compound, space group, case, method, remark, result
"hydroxylated α-cristobalite SiO2(101) (single silanols, 4.9 OH/nm²)", -, "band of the bend of OH bonded to Hf and Si (mixed with the wag of NH2 bonded to Hf and N; 2 modes per cell) at the reacting site after the step O-HfCl3* + N2H4 → O-HfCl2(NHNH2)* + HCl (earlier: HfCl4 binds at O-H and loses Cl as HCl), cell covering 1.6 square nanometres", rev-vdW-DF2, not checked against measurements; the product may have lower forms, "infrared intensity (per cell, field normal to the surface) 290 km/mol"
wurtzite ZnO, P63mc, "Cu on Zn's site next to In on Zn's site, charge 0, atom: O with 3 Zn at 1.99 to 2.03 Å and 1 In at 2.07 Å, 2.1 Å from the defect", HSE06 ΔSCF on r2SCAN geometries, such values missed their lab check, core-level O 1s binding-energy shift (relative to the perfect crystal) 0.37 eV
aqueous cleavage of the Si-Si bond of SiH2-SiH2 in the ring SiH2(SiH2)5 (a cluster model of amorphous silicon) by water, -, "3 additional explicit water molecules, pure water, associative mechanism", r2SCAN-D4/SMD//B3LYP-D4, this method missed its lab check, "Gibbs energy of the reactant complex relative to the separated reactants (25 °C) 21.8 kJ/mol; Gibbs energy of the first intermediate relative to the separated reactants (adduct, 25 °C) 103.0 kJ/mol; Gibbs energy of the second transition state relative to the separated reactants (Si-Si breaks, 25 °C) 120.4 kJ/mol; Gibbs energy of the second intermediate relative to the separated reactants (with the bond broken and a new group on the center, 25 °C) 103.4 kJ/mol; Gibbs energy of the product complex relative to the separated reactants (25 °C) -33.3 kJ/mol"
bare C54-TiSi2(001), -, "reaction Mo(MeCp)(CO)2(NO) → O* + C8H7MoNO2* (Mo(MeCp)(CO)2(NO) = dicarbonyl(methylcyclopentadienyl)(nitrosyl)molybdenum), 1.57 nm² cell", r2SCAN+rVV10, this method missed its lab check on barriers; other bonds change too; the adsorbed molecule has a nearly broken bond; the slab has a lower form, activation barrier (from the adsorbed state) 0.16 eV
α-Al2O3, R-3c, "C on Al's site next to N on O's site, charge 0, atom: C with 1 N at 1.29 Å and 2 O at 1.36 to 1.37 Å, part of the defect", DFT (r2SCAN), -, Bader charge of C (ground state) 1.98 e
gaseous Hf(OiPr)4, -, name: tetraisopropoxohafnium, ωB97M-V without VV10//ωB97X-D3(BJ), -, dipole moment 0.25 D
polar o-phase (Pca21) HfO2 (011) film with 8 layers of metal ions and vacuum on both sides, -, "polar axis [001], H2O-covered surfaces (1 H2O/37 Å² each)", r2SCAN+rVV10, not checked against measurements, mean cation Bader charge in cation layer 7 (counted from the polarization's positive face) 2.65 e; mean cation Bader charge in cation layer 8 (counted from the polarization's positive face) 2.64 e
"first intermediate in the aqueous oxidation of the Si-Si bond of Si(OH)-Si at a corner of a ten-atom cage cut from silicon and capped with H, as on a (111) face (a cluster model of silicon) by H2O2", -, "3 further explicit waters, etchant at 1 mol/L, multistep oxidation; at this point: adduct", ωB97M-V/SMD//B3LYP-D4, -, Si-Si Wiberg bond order (bond to the leaving group) 0.91; intrinsic atomic orbital charge on the central Si 0.72 e; intrinsic atomic orbital charge on the leaving Si 0.17 e
the gas-phase reaction Cu(dmap)2 + H2 → CuH(dmap) + Hdmap, -, dmap: 1-dimethylamino-2-propoxo, ωB97M-V//PBE0-D3(BJ), not checked against measurements, reaction enthalpy at 298 K 122.8 kJ/mol; Gibbs energy of reaction at 298 K and 1 bar 95 kJ/mol; Gibbs energy of reaction at 500 K and 1 bar 75 kJ/mol; Gibbs energy of reaction at 700 K and 1 bar 57 kJ/mol
dissociation of adsorbed CH3CH2C(O)CHCHCHCH into adsorbed CH3CHC(O)CHCHCHCH and H on Ni(111), -, -, RPBE//rev-vdW-DF2, -, activation barrier from the adsorbed reactant 0.56 eV
CH3CH* + O* → CH3C* + OH* step on the (10-15) surface of Ru, -, -, rev-vdW-DF2, -, C-H distance in the transition state (breaking bond) 1.48 Å; H-O distance in the transition state (forming bond) 1.18 Å; magnitude of the transition state's imaginary frequency (rigid slab) 1206 cm-1; net Bader charge on the adsorbate in the transition state -0.99 e; zero-point correction to the forward barrier -0.15 eV
bare Cu(100) surface, -, "ordered monolayer of the carboxylic acid C13H26O2 (R-COOH → RCOO* + ½ H2, R = dodecyl), 4.51 molecules/nm², 2 per cell", rev-vdW-DF2, this kind of calculation missed its lab check; such changes were mostly too negative, change in work function on coating -0.79 eV
Ge-Ge bond cleavage in GeH2(GeH3)-GeH3 (a cluster model of germanium) by OH⁻ in aqueous solution, -, "3 more waters included explicitly, 1 mol dm⁻³ etchant, proceeds directly with no adduct", B3LYP-D4/C-PCM, this method missed its lab check; ωB97M-V's barriers for Ge and SiGe are far above those from measured etch rates, Gibbs energy rise at 25 °C (between the two points that set ωB97M-V's barrier) 111.9 kJ/mol
a-InGaZnO4 obtained at a quenching rate of 270 K ps⁻¹, -, "O atom (bonded to 1 In, 1 Ga and 2 Zn at 1.85 to 2.45 Å), non-defective cell, melt-quench realization 3", LAK on r2SCAN geometries, such values missed their lab check; a learned potential made the glass, quadrupole coupling C_Q of ¹⁷O 2.28 MHz
a Si vacancy near the interface of Si4O5N2 on Si(001), -, "8.9 Å into the Si from interface 2, at a site bonded to 4 Si", TASK, one site in one model; a nearby site is lower; a lower state of another sort isn't counted; a broken-symmetry spin state; the same calculation in HSE06 missed its lab check, effective correlation energy U (charge +1) 0.16 eV; effective correlation energy U (charge 0) 0.73 eV
"amorphous Si3N4 with 4.3 NH2 and 4.3 NH per nm², carrying the product of RuO4 → RuO4* (with new covalent bonds)", -, "H2 adsorbed, cell footprint 1.16 nm²", rev-vdW-DF2//r2SCAN+rVV10, not checked against measurements; one patch of a glass that a learned potential made; the precursor's own reaction is doubtful; the slab has a lower form, molecular adsorption energy (negative if bound) -0.08 eV
Al3O3N with an amorphous structure, -, "reaction Al-O + H2O → Al-OH + H-O of one molecule with one Al-O bond, at one 1.72 Å bond picked as typical, with the attacked Al bonded to 3 O and 1 N, and the leaving O to 3 Al at angles of 109° and 144° to the bond, with the molecule beside it, before it reacts", r2SCAN+rVV10, a learned potential made the glass; other bonds change too, distance from the attacked Al to the leaving O 1.70 Å; distance from the attacked Al to the molecule's O 2.91 Å; distance from the molecule's O to the transferred H 1.02 Å; distance from the leaving O to the transferred H 3.38 Å
the gas-phase reaction Te(iPr)2 → Te(iPr) + iPr, -, -, CCSD(T)//PBE0-D3(BJ), -, bond dissociation enthalpy at 298 K 214.3 kJ/mol
pseudomorphic V on Ru(0001), -, -, DFT (PBEsol), the same calculation in r2SCAN+rVV10 missed its lab check on wetting; a layer relaxed to another structure in this method, energy per atom to bury the first monolayer under the substrate's top layer -0.50 eV
dissociation of adsorbed MoO(OH)I2 into adsorbed MoO2I2 and H on Mo(111), -, -, rev-vdW-DF2, this method puts whole depositions too far uphill; a bond is so stretched that an adsorbate may be little more than its pieces, reaction energy (each species adsorbed separately) -0.64 eV
AlF3 + CH3OH → Al(CH3O)F2 + HF (gas-phase protonolysis), -, -, ωB97X-D3(BJ), -, Al-F distance (reacting bond in the first reactant) 1.64 Å; Al-F Mayer bond order (reacting bond in the first reactant) 1.15; Hirshfeld charge on the Al in the first reactant 0.86 e; H-O distance (reacting bond in the second reactant) 0.96 Å; H-O Mayer bond order (reacting bond in the second reactant) 0.98
4H-SiC, -, "Na interstitial (Na_i), polytype 4H, defect charge +1, excl. free-carrier scattering, directional avg.", r2SCAN + T-matrix and Boltzmann transport, this method missed its lab check on dopants that give free carriers; the defect's scattering is probably a little low, threshold defect concentration (lowering the lattice thermal conductivity at 300 K by 10%) 1.6e+19 cm⁻³; threshold defect concentration (lowering the lattice thermal conductivity at 300 K by 50%) 3.3e+20 cm⁻³
atomic Cl adsorbed on Hf/N-terminated HfN(100), -, -, RPBE//rev-vdW-DF2, the same calculation in rev-vdW-DF2 missed its lab check; the program warned about an electronic state, adsorption energy (negative if bound) -4.47 eV; formation energy (against HCl(g) and H2(g)) -2.27 eV
gaseous Cu(dmap)2, -, dmap: 1-dimethylamino-2-propoxo, PBE0-D3(BJ), -, dipole moment 0.18 D; HOMO energy -5.54 eV; theoretical HOMO-LUMO gap 4.61 eV; zero-point energy 907.8 kJ/mol; standard entropy at 298 K 567 J/(mol K); harmonic wavenumber of the strongest infrared band 3009 cm-1
the reaction Ni(CH3CH(CH2)CH3)Cl* + H* → NiCl* + CH3CH(CH3)CH3* on Al/Ni-terminated NiAl(110), -, -, rev-vdW-DF2, this method missed its lab check, activation barrier from the separately adsorbed reactants 0.38 eV
SiO2-on-silicon system with (001) substrate orientation, -, O atom (bonded to 2 Si at 1.62 to 1.64 Å with an angle of 118°; 2.7 Å from the defect's centre; 4.8 Å into the amorphous SiO2 from the interface) at an O vacancy (charge 0; 3.1 Å into the amorphous SiO2 from the interface) in a stack, r2SCAN ΔSCF on HSE06 geometries, atoms' shifts narrowly missed their lab check; one small model of the interface, core-level O 1s binding-energy shift (relative to the same atom without the defect) -0.37 eV
process MoO(NH2)Cl4(a) → MoO(HCl)(NH)Cl3(a) on a β-Mo2N(001) slab terminated by Mo/N, -, -, RPBE//rev-vdW-DF2, this method puts whole depositions too far uphill, reaction energy (each species adsorbed separately) 0.50 eV
Pt2Si, I4/mmm, Pt vacancy, PBEsol + dilute-defect thermodynamics with r2SCAN vibrations, the same calculation in r2SCAN missed its lab check on diffusion in compounds, log10 of the equilibrium concentration per lattice site at 400 °C (stoichiometric crystal) -10.0; log10 of the equilibrium concentration per lattice site at 400 °C (0.2 at.% excess Pt) -13.9; log10 of the equilibrium concentration per lattice site at 400 °C (0.2 at.% excess Si) -4.3
gaseous SeH(SiMe3), -, name: hydrido(trimethylsilyl)selenium, ωB97X-D3(BJ), -, zero-point energy 3.267 eV
Si–O bond cleavage by aqueous F⁻ in the low-k organosilicate cluster model Si(OSiH3)2(CH3)-OSiH3, -, "1 M etchant, 3 more waters treated explicitly, associative channel", ωB97M-V/SMD//B3LYP-D4, this method missed its lab check, gas-phase electronic part of the Gibbs energy barrier at 25 °C -72.3 kJ/mol; continuum solvation part of the Gibbs energy barrier at 25 °C 71.9 kJ/mol; zero-point part of the Gibbs energy barrier at 25 °C 13.6 kJ/mol; thermal enthalpy part of the Gibbs energy barrier at 25 °C -5.9 kJ/mol; entropic (-TΔS) part of the Gibbs energy barrier at 25 °C 72.1 kJ/mol
gaseous HI, -, name: hydrogen iodide, binary-encounter-Bethe (BEB) theory on Hartree-Fock orbitals with an ωB97M-V threshold, not checked against measurements, peak total electron-impact ionization cross section 5.96 Å²; electron energy at the peak of the ionization cross section 54 eV
anatase TiO2, I41/amd, "Y on Ti's site next to interstitial H, charge 0", DFT (r2SCAN), -, Bader charge of O (mean over 2 atoms 3.8 Å from the defect's centre) -1.17 e; Bader charge of O (one atom 4.1 Å from the defect's centre) -1.17 e; Bader charge of O (one atom 5.6 Å from the defect's centre) -1.15 e